DFT results

crystal & symmetry & expt. & functional & remark & formation energy [eV/atom] \\
\hline
ordered In0.5Ga1.5NAs & No. 156 & - & revTPSS & doubtful: it includes the strain energy of another functional's geometry & 0.04 \\
LaPtGe2Sn & I4mm & - & AM05 & - & -0.73 \\
NbTi3C2Si2 & No. 25 & - & SOGGA & - & -0.33 \\
Ag2CdZn3Ga2S8 & P1 & - & DFT (LDA) & doubtful: it includes the strain energy of another functional's geometry & -0.69 \\
Pb2CdSeS2 & No. 15 & - & SevenNet-0 (machine-learned potential) & - & -0.53 \\
LiF2H & No. 194 & LiF2H (R-3m): formation enthalpy -225.22 kcal/mol (298 K) & TM & - & -2.32 \\
ScPd2Ag & No. 123 & - & DFT-r2SCAN & - & -0.70 \\
Mg2Y2LuIn & No. 164 & - & r2SCAN+D3(BJ)-ATM & - & -0.32 \\
Rb2TeO2F4 & C2/m & - & DFT (LDA) & doubtful: it includes the strain energy of another functional's geometry & -2.32 \\
ordered In0.75Ga0.25Te0.25Se0.25S0.5 & No. 6 & - & DFT (LDA) & doubtful: it relaxed to a cell whose proportions differ from the given one's by over 8% & -0.47 \\
V4Pd & No. 139 & - & RPA@r2SCAN & - & -0.12 \\
Pt2Ni4AlGe5 & I4/mmm & - & r2SCAN+rVV10 & - & -0.11 \\
ordered SrCdSi0.5Ge0.5 & No. 99 & - & DFT-HSE06 & - & -0.41 \\
MoW3O6 & R3 & - & DFT (LDA) & doubtful: it includes the strain energy of another functional's geometry & -2.03 \\
MoSnS2Te2 & No. 5 & - & DFT-PBEsol & doubtful: it relaxed to a cell whose proportions differ from the given one's by over 8% & -0.13 \\
Hf2ZrC2 & R-3m & - & r2SCAN-L & - & -0.89 \\
MgScRu & No. 189 & - & DFT-r2SCAN & - & -0.23 \\
AlIn3Si2S2 & C2 & - & DFT (LDA) & doubtful: it includes the strain energy of another functional's geometry & -0.24 \\
MnReGa2Si2 & No. 74 & - & DFT (LDA) & doubtful: it includes the strain energy of another functional's geometry & -0.32 \\
ZrNbSi & No. 46 & - & WC & - & -0.71 \\
Na2HgSiS4 & No. 121 & - & MS2 & - & -0.82 \\
Ta2PdSi2 & No. 71 & - & DFT (LDA) & - & -0.62 \\
BaTiN2 & No. 122 & - & r2SCAN+D3(BJ)-ATM & - & -1.51 \\
Pb6Se4S & No. 5 & - & DFT-PBEsol & - & -0.40 \\